Calculated properties

β-Si3N4(0001) with 6.0 surface NH2 and 6.0 surface NH species per square nanometre, reaction N-H* + B2H6 → N-B2H5* + H2 (first ligand exchange), in-plane supercell area 1.50 nm²
functional: r2SCAN+rVV10
ZPE correction to the adsorption energy of the unreacted adsorbed state: 0.05 eV